| Compound | Symmetry | System | Functional | Remark | Result | experiment |
|---|---|---|---|---|---|---|
| amorphous In-Ga-Zn-O (In:Ga:Zn = 5:1:3) | - | O atom (bonded to 2 In and 2 Zn; 3.96 Å from the defect) at an O vacancy (charge +2; the missing O was bonded to 3 In and 1 Zn; nearest metals Zn at 2.1 Å, In at 2.5 Å, In at 2.8 Å, In at 2.9 Å and Zn at 3.2 Å) | r2SCAN meta-GGA | not checked against measurements; a learned potential made the glass; includes a lasting rearrangement of the glass; without the cell's charged background, about 0.2 eV higher per unit of positive charge; with the core hole its sign may differ | initial-state O 1s core-level shift (CLS) from the mean O binding energy in the defect-free film -0.25 eV; initial-state O 1s core-level binding energy shift relative to the same atom in the defect-free structure -0.32 eV | - |
| clean TiN (100) facet | - | bis(ethylcyclopentadienyl)ruthenium adsorbed on a full inhibitor layer of isopropanol (bound by iPrOH → C3H7O* + ½ H2; 5.0 per nm²), less one molecule per cell,, 1.78 nm² of surface per supercell | r2SCAN+rVV10 | - | shortest carbon–hydrogen distance, from the molecule to an inhibitor 2.55 Å; precursor Ru height above the top non-hydrogen atom of the undisturbed layer 3.1 Å; net molecular charge in the adsorbed state (Bader partitioning) 0.00 e | - |
| pristine Cu(111) | - | surface Cu atom (bonded to H and 9 Cu, and to Ge of the adsorbate; 0.1 Å above the adsorbate-free surface's top heavy atom; one of 2 alike) beside intact adsorbed GeH2, surface coverage 1.14 nm⁻² | RPBE ΔSCF on r2SCAN+rVV10 geometries | its lab check passed, but had no case like this; at best metastable, as a reacted form is lower | Cu 2p3/2 core-electron binding energy (CEBE) from EF on a scale anchored to one measured line 932.96 eV; ΔEB(Cu 2p3/2) relative to the substrate line 0.15 eV | - |
| α-quartz SiO2(0001) with 9.7 geminal silanols per nm² | - | etch step (*O)2Si(OH)2 + H2O(g) + NH3(g) → (*O)Si(OH)3 + *OH + NH3(g) (H2O breaking the Si-O back bond, with NH3 as the proton's relay), 1.44 nm² cell | rev-vdW-DF2//r2SCAN+rVV10 | not checked against measurements; a better way to the gas may need less | E_des of the gaseous product 0.40 eV | - |
| free pair of neutral barium and thallium atoms | - | lowest state found, referenced to the free atoms | scalar-relativistic PBE0 | not checked against measurements | energy relative to the separated atoms at R = 0.4 Å 9415.0 eV; energy relative to the separated atoms at R = 0.45 Å 6617.7 eV; energy relative to the separated atoms at R = 0.5 Å 4809.8 eV; energy relative to the separated atoms at R = 0.6 Å 2676.1 eV; energy relative to the separated atoms at R = 0.7 Å 1555.3 eV; energy relative to the separated atoms at R = 0.8 Å 952.2 eV | - |
| C dangling bond (backed by three Si) with added H near the interface of nitrided SiO2 on the polar faces of 4H-SiC | - | 1.0 Å into the 4H-SiC from interface 2, the C face, (000-1), of 4H-SiC against nitrided SiO2 | HSE06 hybrid DFT | one site in one model; shallow levels aren't counted; a lower structure may be missing | lowest-energy charge state throughout the 4H-SiC gap 0.00 e | - |
| the fourth transition state in the aqueous cleavage of the Si-N bond of Si(NH2)3-N(CH3)SiH3 (a cluster model of SiCN) by HF2⁻ | - | 3 further explicit waters, etchant at 1 mol/L, associative path; at this point: Si-N breaks | ωB97M-V/SMD//B3LYP-D4 | - | WBI of the Si–N bond to the leaving group 0.18; IAO charge on the central Si atom 1.81 e; net atomic charge of the leaving N from IAO population analysis -0.84 e | - |
| free pair of neutral oxygen and iodine atoms | - | I → O (at rest), vs. E_lab, classical scattering on the repulsive part of V(r), lowest state found | scalar-relativistic r2SCAN | not checked against measurements | nuclear stopping cross section at 893 eV 564 eV Å²; nuclear stopping cross section at 2680 eV 1010 eV Å²; nuclear stopping cross section at 8932 eV 1630 eV Å²; nuclear stopping cross section at 26796 eV 2240 eV Å² | - |
| As dangling bond (back-bonded to two Ga) near the Al2O3/As-terminated GaAs(001) interface | - | interface 1 (Al2O3 on the upper As-terminated GaAs(001) face), 0.7 Å into the GaAs | HISS | one site in one model; the same calculation in HSE06 failed its lab check on Si and SiC | spacing of the (q/q−1) and (q+1/q) charge transition levels, U_eff = ε(q/q−1) − ε(q+1/q), at q = 0 -0.36 eV | - |
| single Co adatom on clean MgO(100) | - | prior to any reaction with the substrate | r2SCAN+rVV10 | this method missed its lab check | single-atom adsorption strength relative to the gas-phase atom (higher = more strongly bound) 1.60 eV | - |
| GaIr5Mg2B2 | #127 | r²SCAN geometry | LAK | - | average Fermi velocity 7.45 ×10⁵ m/s | - |
| Cu4KS3 | #123 | - | r2SCAN meta-GGA | - | length of lattice vector a 3.854 Å; c-axis length 9.307 Å | a = 3.908, c = 9.28 Å (Cu4KS3 type, single crystal, X-ray diffraction) |
| the reaction Al(N(CH3)2)(Cp)* → Al(N(CH3)2)* + (Cp)* on Al/Ir-terminated IrAl(110) | - | - | optB88-vdW//rev-vdW-DF2 | this method puts whole depositions too far uphill | reaction energy with each species adsorbed separately -0.01 eV | - |
| Sc-doped polar orthorhombic HfO2 (Pca2₁) with Sc on 18.8% of cation sites and charge-compensating vacancies on 4.69% of O sites | - | zero stress, single Hf26Sc6O61 SQS, single domain, axis 1 ∥ long axis, axis 3 ∥ P (fluorite reference) | r2SCAN meta-GGA | not checked against measurements; the polar phase is strongly distorted; a more distorted form of the stress-free polar phase is lower | elastic modulus C44 68 GPa; elastic modulus C55 48 GPa; elastic modulus C66 87 GPa | - |
| a-Al2O3 with a surface OH coverage of 7.2 per nm² | - | MoO2Br2 adsorbed on a full inhibitor layer of bis(dimethylamino)dimethylsilane (bound by SiMe2(NMe2)2 + H* → SiC4H12N* + C2H7N; 1.8 per nm²), less one molecule per cell,, 1.11 nm² of surface per supercell | transition-state theory on HSE06-D3(BJ)//r2SCAN+rVV10 | not checked against measurements; one patch of a glass that a learned potential made; the slab has a lower form; with estimated vibrations | Arrhenius activation energy of molecular desorption at 400 °C 1.70 eV; log10 of the rate coefficient for molecular desorption in s⁻¹ at 250 °C 2.1; log10 of the rate coefficient for molecular desorption in s⁻¹ at 400 °C 5.7; log10 of the rate coefficient for molecular desorption in s⁻¹ at 550 °C 8.0 | - |
| In-Ga-O in the amorphous phase (In:Ga at. ratio 3:1) | - | H atom (neighbours Ga at 1.67 Å (which has 3 O), In at 1.97 Å (5 O); nearest O at 2.71 and 2.73 Å) at an O vacancy holding one H (charge -1; as H on metal; the missing O was bonded to 2 In and 2 Ga; nearest metals Ga at 2.0 Å, In at 2.2 Å, In at 2.4 Å, Ga at 2.5 Å and Ga at 3.3 Å) | r2SCAN meta-GGA | such values missed their lab check, which had only other elements; a learned potential made the glass; it may ionize in a larger cell; metals trap two of the electrons, and in HSE06 such forms are almost never as stable as charge +1; includes a lasting rearrangement of the glass | C_Q (e²qQ/h) of ²H 0.069 MHz; EFG asymmetry parameter η 0.27 | - |
| NH3 adsorbed on Ru(0001) precovered with 1.3 chd per nm² | - | 1.59 nm² cell, chd: 1,3-cyclohexadiene | optB88-vdW//rev-vdW-DF2 | the same calculation in rev-vdW-DF2 missed its lab check on clean surfaces; the search may have missed a lower arrangement of the layer | adsorption energy E_ads (negative = bound) -0.98 eV | - |
| amorphous In-Ga-Zn-O (In:Ga:Zn = 3:1:2) | - | In atom (bonded to 5 O; to 4 O without the defect; 3.44 Å from the defect) at interstitial H (charge +1; as a hydroxyl; nearest metals In at 2.5 Å, Zn at 2.5 Å, Zn at 2.5 Å, Ga at 2.7 Å and Ga at 3.0 Å) | r2SCAN meta-GGA | not checked against measurements; a learned potential made the glass; without the cell's charged background, about 0.2 eV higher per unit of positive charge; with the core hole its sign may differ | initial-state In 1s core-level shift (CLS) from the mean In binding energy in the defect-free film -0.31 eV; initial-state In 1s core-level binding energy shift relative to the same atom in the defect-free structure -0.10 eV | - |
| gas-phase reaction ZnEt2 + H2O → ZnEt(OH) + C2H6 | - | - | transition-state theory on CCSD(T)//PBE0-D3(BJ) | not checked against measurements; the barrier from the reactants' complex may be much higher | decadic logarithm of the rate per molecule (s⁻¹) at T = 200 °C with 100 Pa of the co-reactant -5.7; decadic logarithm of the rate per molecule (s⁻¹) at T = 300 °C with 100 Pa of the co-reactant -4.3; decadic logarithm of the rate per molecule (s⁻¹) at T = 400 °C with 100 Pa of the co-reactant -3.2 | - |
| a-HfO2 with a surface OH coverage of 6.7 per nm² | - | reaction O-H* + Hf(MeCp)2Me(OMe) → O-Hf(MeCp)2(OMe)* + CH4 (Hf(MeCp)2Me(OMe) = methoxo(methyl)bis(methylcyclopentadienyl)hafnium) at a full inhibitor layer of acetylacetone (enol) (bound by Hacac + OH* → C5H7O2* + H2O; 3.3 per nm²), less one molecule per cell,, 1.19 nm² of surface per supercell | optB88-vdW//r2SCAN+rVV10 | not checked against measurements; an unconfirmed saddle; one patch of a glass that a learned potential made | ETS relative to the separated reactants 0.77 eV; ΔE‡ (from the adsorbed state) 1.89 eV; ΔETS = ETS(with inhibitor) − ETS(without inhibitor), best site on each surface 1.42 eV | - |
| TaC | #225 | slip by 1/2[1-10] on the (110) plane, εzz = +3% (z ∥ plane normal), enthalpy at the corresponding fixed σzz | r2SCAN meta-GGA | not checked against measurements | γ_usf with in-plane atomic positions held fixed and relaxation along the plane normal 921 mJ/m²; position of the unstable stacking fault as a fraction of the slip vector (normal relaxation only) 0.28; τ_max (relaxed only along the normal) 19.03 GPa | - |
| LiNbO3-type TaLiO3 | - | F at an interstitial site | HSE06 hybrid DFT | a lower state may be missing; the host's gap is unsure; the guest may have taken a host atom's site; this method missed its lab check | (+1/−1) defect level above the top of the valence band 2.47 eV; (+1/−1) defect level below the bottom of the conduction band 3.02 eV | - |
| Pt | #225 | suspended (111)-oriented film, 1.36 nm in thickness,, d = 6 ML, current parallel to [10-1], T = 300 K | PBEsol + non-self-consistent spin-orbit coupling | not checked against measurements | ballistic conductance per unit width G/W 26.8 G₀/nm; specific ballistic conductance Gb/A 1.53 ×10¹⁵ S/m²; ballistic G/A as a fraction of the bulk value 0.869; CRTA conductivity divided by the bulk value at identical τ 0.750 | - |
| amorphous InGaZnO4 cooled from the melt at 3 K/ps | - | O atom (bonded to 2 Ga and 1 Zn; 2.69 Å from the defect) at an O vacancy (charge +2; the missing O was bonded to 1 In, 1 Ga and 2 Zn; nearest metals Zn at 2.1 Å, Zn at 2.2 Å, Ga at 2.2 Å, In at 2.3 Å and Ga at 2.9 Å) | HSE06 on r2SCAN geometries | such values missed their lab check; a learned potential made the glass | nuclear quadrupole coupling constant C_Q of ¹⁷O 5.19 MHz | - |